With BEEF-vdW, we obtain for the (010) surface of TaWN2 in Cmc21 (8.7 Å film) (remark: doubtful: it includes the strain energy of another functional's geometry) a surface formation energy of 2.3 J/m2.

With MS1, we obtain for As at the Sn position (As_Sn) in SnSb2Te4 in R-3m, rhombohedral (1-in-4 replacement) (remark: doubtful: it includes the strain energy of another functional's geometry) a ΔE_sub of 1.2 eV.

Calculations on Cd4ZnSTe4 in Imm2, orthorhombic with vdW-DF3-opt1 yield a hole eff. mass (directional harmonic avg.) of 0.145 m_e.

Calculations on ordered Ta0.25Nb0.75Fe2 in R3m, rhombohedral with r2SCAN yield a lattice constant a of 4.868 angstrom and a lattice constant c of 23.84 angstrom.

With rVV10, we obtain for a sheet of 4H-AgI in P63mc (1 layer) an electron band mass of 0.37 m_e.

With HSE12+SOC, we obtain for a sheet of SbSeCl in R-3m (1 layer) a computed band-gap energy of 2.0 eV.

Calculations on P at the Se position (P_Se) in K2SnSeTe in P-1, triclinic (1-in-6 replacement) with DD-PBE0 yield a computed largest gap near EF of 1.147 eV and a computed electronic gap between occupied and empty levels of 0.000 eV.

Calculations on a (001) slab of Ti2NbPt3 in Imma, orthorhombic (17.7-Å-thick slab) with PET-OMat-S (machine-learned potential) yield a surface formation energy of 2.2 J/m2.

Calculations on Si substituting for Al (next to 6 Al, 4 Co and 4 Ni) in RuCoNiAl3 in P4mm (1 in 12) with HSE06 yield a DOS within ~0.4 eV of EF of 0.256 states/eV per atom, a spin polarization near EF of 2.85 %, a net spin magnetic moment per cell of 3.139 μ_B and a largest single-site spin moment (m_max) of 1.165 μ_B.

With HSE06, we obtain for a neutral I interstitial in CsCaI3 in R-3c (30-atom cell) (remark: doubtful: the cell, or its vacuum, may be too small for this result) a computed largest gap near EF of 2.992 eV, a computed electronic gap between occupied and empty levels of 1.126 eV and a largest single-site spin moment (m_max) of 0.426 μ_B.

With PBEsol, we obtain for a film, in (101) orientation, of Sc3Ru2Pt (slab thickness ca. 12 Å, Miller indices {310} in the underlying cubic lattice, Co substitution at the outermost Ru positions) a DOS within ~0.2 eV of EF of 0.547 states/eV per atom, a spin polarization near EF of -4.93 % and a largest single-site spin moment (m_max) of 0.809 μ_B.

Calculations on K2SrCd2O4 in C2/m, monoclinic with PBEsol yield a Hill-averaged shear modulus GH of 26.95 GPa, a VRH Young's modulus of 68.26 GPa, a Poisson's ratio (Voigt–Reuss–Hill average) of 0.267, a polycrystalline longitudinal sound velocity of 4.303 km/s and an isotropic aggregate VS of 2.428 km/s.

Calculations on K at the Cs position (K_Cs) (next to 1 Bi, 4 Cs, 3 Rb and 3 Sb) in Cs4Rb2SbBi in P-6m2, hexagonal (1-in-16 replacement) with PET-OMAD-S+D3(BJ) (machine-learned potential) yield a ΔE_sub of 0.2 eV.

With HSE06, we obtain for the (100) surface of Mg2CdSe2Te in Cmc21 (19.6 Å film) an avg. NN distance rNN of 2.598 angstrom, a distance between the top and bottom atomic planes of the slab of 17.95 angstrom and a minimum interatomic distance of 2.481 angstrom.

Calculations on Hf2RuAl3 in P6_3/mmc, hexagonal with SevenNet-0 (machine-learned potential) yield an enthalpy of formation of -0.6 eV/atom.

With PBEsol, we obtain for a neutral Ti-on-Si antisite (next to 2 Ir and 7 Ti) in Ti3Ir2Si3 in Cmcm (48-atom cell, from the pure elements) a formation energy of 2.1 eV.